{"formula": "amorphous Ga-Zn oxide (Ga:Zn = 1:5)", "case": "12 Ga atoms, defect-free, quenched sample 4", "xc": "r²SCAN with semicore states", "remark": "such values missed their lab check; a learned potential made the glass", "mean absolute C_Q(⁷¹Ga) (all sites) [MHz]": 16.5}
{"formula": "amorphous In-Ga mixed oxide with a molar In-to-Ga ratio of 2:1", "case": "24 Ga atoms, defect-free, melt-quenched sample 5", "xc": "LAK on r²SCAN geometries", "remark": "such values missed their lab check; a learned potential made the glass", "mean absolute C_Q(⁷¹Ga) (all sites) [MHz]": 18.2, "⟨abs(C_Q)⟩ of ⁷¹Ga over the 10 sites with 4 Ga–O bonds each [MHz]": 20.2, "⟨abs(C_Q)⟩ of ⁷¹Ga over the 13 sites with 5 Ga–O bonds each [MHz]": 17.1}